[WC] Sc2Ni6B [Fm-3m] (remark: doubtful: the average over energy may be far from the value at the Fermi level itself, and can even change the other way): near-Fermi-level density of states (DOS, window half-width ≈ 0.2 eV) = 0.702 states/eV per atom
[HISS] Cu3Se2 [R32]: near-Fermi-level density of states (DOS, window half-width ≈ 0.2 eV) = 0.483 states/eV per atom
[TM] SbSO [I4/mmm]: near-Fermi-level density of states (DOS, window half-width ≈ 0.2 eV) = 0.102 states/eV per atom
[LDA (VWN)] Sc3CoPt2 [P4/mmm], at 4 GPa: near-Fermi-level density of states (DOS, window half-width ≈ 0.2 eV) = 0.642 states/eV per atom, DOS spin polarization near E_F = -4.45 %
[PBEsol] Y2TiPd6 [P6/mmm], on the lattice of Y2TiCu6: near-Fermi-level density of states (DOS, window half-width ≈ 0.2 eV) = 0.907 states/eV per atom, DOS spin polarization near E_F = 7.28 %, maximum spin magnetic moment on a single atom = 0.579 Bohr magnetons
[r2SCAN-L] Ru2CoPt4Cu [P4/mmm], -0.5% biaxial strain in the (001) plane: near-Fermi-level density of states (DOS, window half-width ≈ 0.2 eV) = 0.960 states/eV per atom, DOS spin polarization near E_F = -17.85 %, maximum spin magnetic moment on a single atom = 1.982 Bohr magnetons
[HSE06] AuIn [Pnma], +1.2% axial strain in the [100] direction: near-Fermi-level density of states (DOS, window half-width ≈ 0.2 eV) = 0.246 states/eV per atom, energy relative to the unstrained structure = 0.662 meV atom⁻¹, axial stress under uniaxial loading (tensile positive) = 0.351 GPa
[PBEsol] TaTi [P4/nmm], (100)-plane biaxial strain: +3%, cell clamped out of plane: near-Fermi-level density of states (DOS, window half-width ≈ 0.2 eV) = 1.902 states/eV per atom, Fermi-surface average of v_F = 3.140 10⁵ m/s, energy relative to the unstrained structure = 27.71 meV atom⁻¹, average in-plane stress (σ_xx + σ_yy)/2 (tensile > 0) = 8.353 GPa
[r²SCAN] MgVN2 [P63/mmc]: near-Fermi-level density of states (DOS, window half-width ≈ 0.2 eV) = 0.179 states/eV per atom, DOS spin polarization near E_F = -70.36 %, maximum spin magnetic moment on a single atom = 0.926 Bohr magnetons
[PBEsol] Ta2Si [I4/mcm], +0.8% uniaxial strain along [100]: near-Fermi-level density of states (DOS, window half-width ≈ 0.2 eV) = 0.559 states/eV per atom, energy relative to the unstrained structure = 0.678 meV atom⁻¹, axial stress under uniaxial loading (tensile positive) = 1.867 GPa
[r2SCAN+SOC] Mo4ZrN4 [I4/m]: near-Fermi-level density of states (DOS, window half-width ≈ 0.2 eV) = 0.417 states/eV per atom
[PBEsol] Au5Ni4 [C2/m], same cell size and shape as Pt5Ni4: near-Fermi-level density of states (DOS, window half-width ≈ 0.2 eV) = 1.222 states/eV per atom, maximum spin magnetic moment on a single atom = 0.176 Bohr magnetons
[LDA] Cd3SbCl3 [Pm-3m], same cell size and shape as Cd3SbBr3: near-Fermi-level density of states (DOS, window half-width ≈ 0.2 eV) = 0.129 states/eV per atom
[MS2] HfTa3N4 [C2/m], same cell size and shape as HfMo3N4: near-Fermi-level density of states (DOS, window half-width ≈ 0.2 eV) = 0.304 states/eV per atom
[r²SCAN] Hf3PtCu2Zn3 [P-62m]: near-Fermi-level density of states (DOS, window half-width ≈ 0.2 eV) = 0.699 states/eV per atom
[HSE12s] RuPtPdCu [F-43m]: near-Fermi-level density of states (DOS, window half-width ≈ 0.2 eV) = 0.470 states/eV per atom, DOS spin polarization near E_F = -53.36 %, maximum spin magnetic moment on a single atom = 2.808 Bohr magnetons
[HSE06] Ni6Ge2Si [P-62m]: near-Fermi-level density of states (DOS, window half-width ≈ 0.2 eV) = 0.191 states/eV per atom
[WC] Sb2S2Te [I4/mmm]: near-Fermi-level density of states (DOS, window half-width ≈ 0.2 eV) = 0.325 states/eV per atom
[optB86b-vdW] IrCoRhAl4 [Amm2], (001)-plane biaxial strain: +2%, cell clamped out of plane: near-Fermi-level density of states (DOS, window half-width ≈ 0.2 eV) = 0.467 states/eV per atom
[r2SCAN-L] Ta5Al [Cmmm], +0.75% axial strain in the [010] direction: near-Fermi-level density of states (DOS, window half-width ≈ 0.2 eV) = 0.991 states/eV per atom
[r²SCAN] Ni2AgIn2 [P3m1]: near-Fermi-level density of states (DOS, window half-width ≈ 0.2 eV) = 0.560 states/eV per atom, Hill-averaged shear modulus G_H = 35.96 GPa, VRH-averaged elastic modulus E = 97.41 GPa, C11 = 163.5 GPa, C12 = 100.0 GPa, C13 = 69.17 GPa
[v2-sregTM] Mn5Si2Al [I4/mmm], same cell size and shape as Mn5Ga2Al: near-Fermi-level density of states (DOS, window half-width ≈ 0.2 eV) = 0.441 states/eV per atom, DOS spin polarization near E_F = -7.12 %, maximum spin magnetic moment on a single atom = 1.993 Bohr magnetons
[LDA] BaLi2Al [Cmcm]: near-Fermi-level density of states (DOS, window half-width ≈ 0.2 eV) = 0.780 states/eV per atom
[SG4] Mg2TiCd [P4/mmm]: near-Fermi-level density of states (DOS, window half-width ≈ 0.2 eV) = 0.960 states/eV per atom, Fermi-surface average of v_F = 3.059 10⁵ m/s, Hill-averaged shear modulus G_H = 28.25 GPa, VRH-averaged elastic modulus E = 74.22 GPa, C11 = 80.04 GPa, C12 = 71.57 GPa
[r2SCAN+rVV10] Ti2NbSiGe5 [C2]: near-Fermi-level density of states (DOS, window half-width ≈ 0.2 eV) = 0.311 states/eV per atom
[PBEsol] fcc Cu, +3% axial strain in the [001] direction: near-Fermi-level density of states (DOS, window half-width ≈ 0.2 eV) = 0.300 states/eV per atom, Fermi-surface average of v_F = 10.89 10⁵ m/s, energy relative to the unstrained structure = 2.966 meV atom⁻¹, axial stress under uniaxial loading (tensile positive) = 2.893 GPa
[TM] Ta5Pb [Cmmm]: near-Fermi-level density of states (DOS, window half-width ≈ 0.2 eV) = 0.686 states/eV per atom
[rSCAN] Rb2VBr5 [I4mm], -2.4% axial strain in the [001] direction (remark: doubtful: the average over energy may be far from the value at the Fermi level itself, and can even change the other way): near-Fermi-level density of states (DOS, window half-width ≈ 0.2 eV) = 0.695 states/eV per atom
[r2SCAN+rVV10] TiCr2 [Fd-3m], at 8 GPa: near-Fermi-level density of states (DOS, window half-width ≈ 0.2 eV) = 0.487 states/eV per atom
[TASK] Mn5Ni [Pmmm]: near-Fermi-level density of states (DOS, window half-width ≈ 0.2 eV) = 1.083 states/eV per atom
[PBEsol] LaAg4Al2 [I4/mmm], on the lattice of LaPd4Al2: near-Fermi-level density of states (DOS, window half-width ≈ 0.2 eV) = 0.397 states/eV per atom
[AM05] V2CoNiSi2 [P-4m2], under biaxial strain of -1% in the (001) plane: near-Fermi-level density of states (DOS, window half-width ≈ 0.2 eV) = 1.068 states/eV per atom, maximum spin magnetic moment on a single atom = 0.001 Bohr magnetons